First-principles data

Q: What does HISS give for the (110) surface of Ti5NiGa4 [P4/mmm] (5.9 Å film) (remark: doubtful)?
A: The density of states within about 0.2 eV of the Fermi level is 0.429 states/eV per atom.

Task: estimate the HSE06+D3(BJ) result for a nanosheet of NbMo2Se6 [Cm, monoclinic] (N = 2 layers).
Answer: density of states within about 0.2 eV of the Fermi level 0.350 states/eV per atom

Q: What does DFT-r2SCAN give for the Ca3Zn2Ge4 (010) surface [C2/m, monoclinic] (4.2 Å thin film)?
A: The density of states within about 0.2 eV of the Fermi level is 0.466 states/eV per atom.

Task: estimate the DFT-HSE06 result for the Hf2PtGe2 (010) surface [C2/m, monoclinic] (6.1 Å thin film).
Answer: density of states within about 0.2 eV of the Fermi level 0.482 states/eV per atom

Task: estimate the DFT (LDA) result for the RuPdGa2 (110) surface [P4/mmm, tetragonal] (6.5 Å thin film).
Answer: density of states within about 0.2 eV of the Fermi level 0.537 states/eV per atom

Q: What does BEEF-vdW give for the Nb2Ir2In (100) surface [P4/mbm, tetragonal] (11.5 Å thin film)?
A: The density of states within about 0.2 eV of the Fermi level is 0.852 states/eV per atom.

Q: What does DFT-HSE06 give for the Au2GeBi2 (010) surface [P-1, triclinic] (12.0 Å thin film)?
A: The density of states within about 0.2 eV of the Fermi level is 0.376 states/eV per atom.

Task: estimate the DFT-PBEsol result for the Ti4Nb3Pt2 (10-10) surface [P-3m1, trigonal] (7.7 Å thin film).
Answer: density of states within about 0.2 eV of the Fermi level 0.946 states/eV per atom

Q: What does OFR2 give for the TiCu4 (100) surface [I4/m, tetragonal] (11.6 Å thin film)?
A: The density of states within about 0.2 eV of the Fermi level is 0.543 states/eV per atom.

Task: estimate the DFT-HSE06 result for the NbNi (110) surface [P4/mmm, tetragonal] (5.7 Å thin film).
Answer: density of states within about 0.2 eV of the Fermi level 0.804 states/eV per atom

Task: estimate the DFT-PBEsol result for a (001) film of Mg3PdIn (about 9 Å thick (on the ordered crystal's own axes)) (remark: doubtful).
Answer: density of states within about 0.2 eV of the Fermi level 0.578 states/eV per atom

Task: estimate the DFT-r2SCAN result for a slab cut parallel to the (001) plane of Y3AlSe2 (thickness ≈ 13 Å, indices referred to the ordered cell).
Answer: density of states within about 0.2 eV of the Fermi level 0.190 states/eV per atom